We ran HSE06 hybrid DFT on LaPtGa2 (Cmmm) (remark: doubtful: it includes the strain energy of another functional's geometry) and found that its heat of formation is -1.0 eV/atom.

When Cs2AgCuBr6 (I4/mmm) is calculated with WC (remark: doubtful: it includes the strain energy of another functional's geometry), the heat of formation is -1.1 eV/atom.